{"compound": "am-InGaZnO₄", "system": "O atom (neighbours Ga at 1.83 Å (which has 4 O), Ga at 1.87 Å (4 O), In at 2.17 Å (6 O)), non-defective cell, melt-quench realization 7", "method": "DFT-r2SCAN", "remark": "not checked against measurements; a learned potential made the glass", "ΔE_B(O 1s, initial state) with respect to the pristine-film O average [eV]": -0.11}